DFT results

| formula | case | functional | remark | apparent activation barrier, referenced to the gas-phase reactant [eV] |
|---|---|---|---|---|
| reaction Ir(MeCp)(chd)* → Ir(cyclo[CH2CHCHCHCHCH])(MeCp)* + H* on Ir(211) precovered with 7.7 CO per nm² | 1.82 nm² cell, chd: 1,3-cyclohexadiene | r2SCAN+rVV10//rev-vdW-DF2 | the same calculation in rev-vdW-DF2 missed its lab check on clean surfaces' barriers; any barrier to entering the layer is left out; the top lies below the separated reactants or products | -2.53 |
| CH3CH2I* → C2H5* + I*, Ru(0001), 1.9 chd nm⁻² precoverage | 1.59 nm² cell, chd: 1,3-cyclohexadiene | r2SCAN+rVV10//rev-vdW-DF2 | the same calculation in rev-vdW-DF2 missed its lab check on clean surfaces' barriers; any barrier to entering the layer is left out; further bonds break past the saddle | -1.10 |